Calculated properties

BiSb3SeTe5 (Cm), Sb(Te)^0 defect (site 2 of 5), vs. pure elements, 30 atoms/cell by PBE+D3 (remark: doubtful: it includes the strain energy of another functional's geometry) -> E_form 0.58 eV